Simulation summary

At the HSE06 on r²SCAN+rVV10 geometries level, anatase TiO2 with 1 Sr for Ti and 2 Ta for Ti in 16 formula units (lowest arrangement found, stress-free, space group C2) (remark: not checked against measurements) shows a calculated bandgap energy of 3.36 eV. According to scalar-relativistic MP2, an isolated pair of neutral Fe and I atoms (lowest electronic state found, head-on collision, by centre-of-mass energy) (remark: not checked against measurements) has a distance of closest approach at 1 eV of 1.904 Å, a distance of closest approach at 3 eV of 1.787 Å, a distance of closest approach at 10 eV of 1.612 Å, a distance of closest approach at 30 eV of 1.390 Å, a distance of closest approach at 300 eV of 0.869 Å and a distance of closest approach at 1000 eV of 0.622 Å. According to ωB97M-V//ωB97X-D3(BJ), the gas-phase dissociative ionization e⁻ + ZnMe(OSiMe3) → Zn(OSiMe3)⁺ (rearranged) + CH3 + 2 e⁻ (remark: not checked against measurements) has a thermochemical threshold E_th(0 K) of 9.31 eV. According to transition-state theory on optB88-vdW//r²SCAN+rVV10, the reaction Ge2H6 → GeH2(GeH3)* + H* (opening one of the surface's Si-Si bonds) on Si(100)-(2×1), with one H on each dimer atom (1.18 nm² cell, gas at 10 Pa) (remark: r2SCAN+rVV10 missed its lab check on sticking probabilities) has an Arrhenius activation energy for reaction from the adsorbed state (250 °C) of 2.08 eV, a common logarithm of the forward reaction rate coefficient (per second, from the adsorbed state) at 250 °C of -7.2, a base-10 logarithm of the reverse rate coefficient in s⁻¹ at 250 °C of -9.0 and a log10 of the probability of reaction per gas-surface collision at 250 °C of -19.7. At the rev-vdW-DF2 level, the reaction MoBr4* + Si* → MoBr3* + SiBr* on Mo/Si-terminated tetragonal MoSi2(110) (remark: this method missed its lab check) shows an E_a relative to separately adsorbed reactants of 1.08 eV. At the r2SCAN meta-GGA level, polar orthorhombic (Pca21) ZrO2 with Mg on 3.12% of the cation sites and compensating vacancies on 1.56% of the O sites ((111) film at +1% biaxial strain, one quasi-random Zr31MgO63 cell, single domain, axis 1 the long one and 3 along the polarization as counted from fluorite) (remark: not checked against measurements) shows a piezoelectric strain coefficient d33,f of a clamped thin film, normal to the film plane of -1.46 pm/V. At the PBE0-D3(BJ)//ωB97X-D3(BJ) level, the gas-phase dissociative ionization e⁻ + Sn(hmds)2 → Sn(hmds)⁺ + hmds + 2 e⁻ (hmds: bis(trimethylsilyl)amido) (remark: not checked against measurements) shows a thermochemical threshold E_th(0 K) of 8.97 eV. According to LAK on r²SCAN geometries, an O atom (of a hydroxyl; neighbours Zn at 1.98 Å (which has 4 O), Zn at 2.15 Å (5 O), In at 2.30 Å (5 O); H at 0.968 Å; 0.97 Å from the defect) at interstitial H (charge -1; as a hydroxyl; nearest metals Zn at 2.3 Å, Zn at 2.5 Å, In at 2.7 Å, In at 2.9 Å and In at 2.9 Å) in amorphous In-Zn-O with In:Zn = 2:1 (remark: such values missed their lab check; a learned potential made the glass; it may ionize in a larger cell; metals trap two of the electrons, and in HSE06 such forms are almost never as stable as charge +1; includes a lasting rearrangement of the glass) has a C_Q(¹⁷O) of -6.79 MHz and a quadrupole asymmetry parameter η of 0.28. According to r2SCAN meta-GGA, Cu impurity at the Σ5 (310)[001] symmetric tilt grain boundary in face-centered cubic Ir (ground-state solute position, one solute per 0.94 nm² of boundary) has a nearest Ir neighbour distance from the Cu solute of 2.74 Å, an atoms-in-molecules (AIM) charge of the Cu solute atom of 0.40 e and a site volume of the Cu solute from Voronoi tessellation of 16.8 Å3. At the HISS level, a Ru interstitial defect (Ruᵢ) in m-hafnium oxide (overall spin moment 1 μB when the defect charge is -1, 0 μB when it is -2) (remark: one charge is never the lowest (negative U); the host also self-traps holes; such values missed their lab check) shows a PL FWHM (0 K, hole capture, initial charge -2) of 0.50 eV. At the HSE06 (partly with r²SCAN force constants) + T-matrix and Boltzmann transport level, In on C's site in 4H-SiC (P63mc) (4H polytype, hexagonal (h) C site, charge +2, 3 unpaired electrons, no free-carrier scattering, averaged over directions) (remark: the same calculation in r2SCAN missed its lab check on dopants that give free carriers; the defect's scattering is probably a little low; leaves out scattering by the defect's spin or reorientation; from a small supercell, whose images affect the defect strongly) shows a defect concentration for a 10% reduction in lattice thermal conductivity at 300 K of 2.5e+18 cm⁻³ and a defect concentration for a 50% reduction in lattice thermal conductivity at 300 K of 3.6e+19 cm⁻³. According to LAK on r²SCAN geometries, an In atom (bonded to 5 O; 3.61 Å from the defect) at interstitial H (charge +1; as a hydroxyl; nearest metals Ga at 2.5 Å, Zn at 2.5 Å, Zn at 2.9 Å, In at 3.1 Å and In at 3.4 Å) in amorphous InGaZnO₄ with a low mass density of 5.24 g cm⁻³ (remark: such values missed their lab check, which had only other elements; a learned potential made the glass) has a C_Q(¹¹⁵In) of -217 MHz. At the rev-vdW-DF2 level, the CH₃C(CH)(O)C(CH)CH₂/Ru(101̄1) adsorption system shows a minimum bond length from adsorbed-species carbon to surface ruthenium of 2.02 Å, a minimum bond length from adsorbed-species oxygen to surface ruthenium of 2.08 Å, a longest intra-adsorbate C-C bond length of 1.53 Å and a d(C–O) in the adsorbate of 1.48 Å. At the PBE0-D3(BJ)//ωB97X-D3(BJ) level, the gas-phase dissociative ionization e⁻ + SiMe2(OEt)2 → SiMe(OEt)2⁺ + CH3 + 2 e⁻ (remark: not checked against measurements) shows a thermochemical threshold E_th(0 K) of 9.72 eV. At the r2SCAN meta-GGA level, t-phase Hf₀.₅Zr₀.₅O₂ (space group P42/nmc) with 3.12 cation% Si (fully relaxed, single Zr₁₆Hf₁₅SiO₆₄ SQS) (remark: the same calculation in r2SCAN+rVV10 missed its lab check; the tetragonal cell has distorted in this method) shows a relative energy (polar Pca2_1 phase = 0) of 2.2 meV per formula unit. At the DD-RSH-CAM level, B at the O position (B(O)) in hexagonal lanthanum oxide (P3̄m1, trigonal) (Wyckoff 1a site, coordinated by 6 La and 6 O, mean neighbour distance 2.94 Å) (remark: a further charge may be stable) shows a most positive thermodynamically stable charge state of 5 e and a q_min (lowest stable charge state) of -3 e.